r²SCAN gives Nb3Bi (Pm-3n) a Fermi-level DOS projected onto Nb 4d orbitals (per eV per Nb atom) of 0.38, a Fermi-level DOS projected onto Bi 6s orbitals (per eV per Bi atom) of 0.004 and a Fermi-level DOS projected onto Bi 6p orbitals (per eV per Bi atom) of 0.017.